With DFT-HSE06, we obtain for a (010) slab of CdNiF₄ (about 10 Å thick ({110} on the underlying tetragonal axes)) an ionization potential of 8.50 eV.

Calculations on the V₃Se₄(010) surface in C2/m, #12 (8.3 Å film) with DFT (LDA) (remark: not the ground state; doubtful) yield a workfunction of 4.83 eV.

With DFT-HSE06, we obtain for the (010) surface of YWO4 in C2/c (5.5 Å film) (remark: doubtful: the cell's symmetry or starting geometry may have kept it from a lower structure) a density of states within about 0.2 eV of the Fermi energy of 0.286 states/eV per atom.

Calculations on FePd₂Cu in I4/mmm, #139 with DFT-PBEsol yield a density of states within about 0.2 eV of the Fermi energy of 0.467 states/eV per atom, a Fermi-surface average of v_F of 4.716 10⁵ m/s, a spin polarization P close to the Fermi level of -44.81 %, a G_VRH of 75.35 GPa, an E_Hill of 199.8 GPa and a c11 of 260.3 GPa.